Relaxed structures from a DFT study of an ordered monolayer of the amine C4H11N (R-NH2 → RNH2*, R = butyl) on bare rutile GeO2(110)

They can include metastable forms, forms that only their symmetry keeps from distorting, and reference structures, such as a clean host or a free molecule. Many lattices were held, and may come from another functional. Learned potentials proposed many of the starting structures, and made any amorphous part.

A slab (4 C, 16 Ge, 11 H, 1 N and 32 O atoms), relaxed in rev-vdW-DF2 with the first 24 atoms held:
64
Lattice="4.6508 3.3609 0 -3.643 5.0413 0 0 0 36" pbc="T T F"
O 0.502 4.201 1
O 2.828 5.882 1
Ge -0.661 3.361 2.067
Ge 1.665 5.041 2.067
O 0.484 1.776 2.162
O 2.809 3.457 2.162
O -1.805 4.944 2.163
O 0.52 6.625 2.163
Ge 2.324 1.68 2.459
Ge 4.649 3.361 2.459
O 0.502 4.2 3.44
O 2.827 5.881 3.44
O 2.323 1.68 4.256
O 4.649 3.361 4.256
Ge 0.501 4.2 5.282
Ge 2.827 5.881 5.282
O 0.053 2.372 5.391
O 2.378 4.053 5.391
O -1.375 4.349 5.39
O 0.95 6.029 5.39
Ge 1.161 0.84 5.512
Ge 3.486 2.52 5.512
O 2.323 1.68 6.677
O 4.649 3.36 6.677
O 0.505 4.195 7.281
O 2.831 5.876 7.281
Ge -0.673 3.348 8.475
Ge 1.681 5.049 8.474
O 0.451 1.819 8.586
O 2.779 3.501 8.585
O -1.773 4.893 8.567
O 0.559 6.578 8.567
Ge -1.315 6.716 8.665
Ge 1.009 8.398 8.684
O 0.496 4.211 9.691
O 2.825 5.884 9.786
O -1.298 6.691 10.539
O 1.02 8.379 10.564
Ge 0.507 4.196 11.469
Ge -1.806 2.509 11.738
O 0.077 2.421 11.771
O 2.327 4.047 11.778
O -1.316 4.319 11.826
O 0.959 5.959 11.843
Ge -2.467 5.878 11.887
Ge -0.16 7.538 11.89
O 4.628 3.383 13.033
O -1.313 6.707 13.037
N 2.902 5.655 13.806
H 3.471 4.782 13.877
H 1.933 5.422 14.046
H 0.862 2.946 14.321
H -1.31 4.326 14.258
C -1.237 3.342 14.746
C 0.186 3.033 15.192
H -1.91 3.369 15.621
H 0.211 2.032 15.666
H 0.711 5.073 15.706
H 2.824 3.564 15.802
C 0.728 4.069 16.176
C 2.139 3.715 16.653
H 0.051 4.149 17.047
H 2.127 2.773 17.223
H 2.56 4.496 17.305

A slab (4 C, 16 Ge, 11 H, 1 N and 32 O atoms), relaxed in rev-vdW-DF2 with the first 24 atoms held:
64
Lattice="-5.9684 3.3609 0 -4.6508 -3.3609 0 0 0 36" pbc="T T F"
O -6.474 -0.84 1
O -4.149 0.84 1
Ge -5.311 0 2.067
Ge -2.986 1.681 2.067
O -4.167 -1.585 2.162
O -8.781 -0.097 2.163
O -1.841 0.096 2.162
O -6.456 1.584 2.163
Ge -2.327 -1.681 2.459
Ge -0.002 0 2.459
O -6.474 -0.841 3.44
O -4.149 0.84 3.44
O -2.328 -1.681 4.256
O -0.002 0 4.256
Ge -6.475 -0.841 5.282
Ge -4.149 0.84 5.282
O -4.598 -0.989 5.391
O -8.351 -0.693 5.39
O -2.272 0.692 5.391
O -6.026 0.988 5.39
Ge -3.49 -2.521 5.512
Ge -1.165 -0.841 5.512
O -2.328 -1.681 6.677
O -0.002 -0.001 6.677
O -6.481 -0.834 7.279
O -4.153 0.844 7.283
Ge -5.301 0.012 8.474
Ge -3.002 1.672 8.475
O -4.204 -1.536 8.568
O -8.752 -0.142 8.584
O -1.878 0.145 8.569
O -6.425 1.54 8.584
Ge -2.333 -1.675 8.673
Ge -0.005 0.002 8.676
O -6.471 -0.846 9.687
O -4.149 0.835 9.79
O -2.356 -1.65 10.545
O -4.662 -3.351 10.557
Ge -6.485 -0.829 11.465
Ge -4.15 0.851 11.746
O -4.677 -0.972 11.845
O -8.298 -0.684 11.782
O -2.27 0.765 11.819
O -6.05 0.937 11.783
Ge -3.501 -2.51 11.895
Ge -1.181 -0.835 11.881
O -2.371 -1.625 13.025
O -5.937 3.294 13.041
N -4.334 0.967 13.801
H -4.984 1.783 13.871
H -4.858 0.117 14.033
H -2.266 0.746 14.238
H -7.547 -0.118 14.357
C -3.175 1.115 14.737
C -7.667 -0.808 15.214
H -3.353 0.45 15.599
H -5.556 -0.975 15.682
H -8.598 -0.481 15.716
H -6.275 1.5 15.919
C -6.493 -0.661 16.185
C -6.363 0.761 16.732
H -6.617 -1.371 17.025
H -7.256 1.034 17.318
H -5.487 0.867 17.391
